First-principles data

## a-Ti0.33(Si,Ge)0.67/Si0.5Ge0.5 contact sample no. 3 with P_Ge at film site no. 3 (4 Ti + 2 Si coordination)
a tunnelling model on HSE06 with spin–orbit coupling results
log10 of the contact resistivity in Ω cm²: -9.09

## P for Si in the film (site 1, with 2 Ti and 4 Si as neighbours) at a contact of amorphous Ti0.50Si0.50 on Si, sample 6
r²SCAN results
volume added by the dopant: -2.62 Å³
energy left once the dopant is taken out: 0.00048 eV
volume change left once the dopant is taken out, in size: 0.10 Å³

## Si⁰–Si³⁺–S migration pathway of boron, with sulfur in place of oxygen, for entry 4 (2.34 Å Si–Si bond, 124° Si–O–Si angle) in model E of the Si(110)–SiO2 interface at an applied strain of -3.0% and a net charge of +1
r²SCAN (VASP, on a learned potential's structure) results
energy change in the hop: 0.03 eV

## Al-doped a-Ti0.62(Si,Ge)0.38/Si0.5Ge0.5 contact sample 3 (dopant on Si site 1, plane 2, coordination: 1 Ge + 3 Si)
HSE06 with spin–orbit coupling results
segregation energy from the bulk: -0.62 eV
shift of the electron barrier: 0.113 eV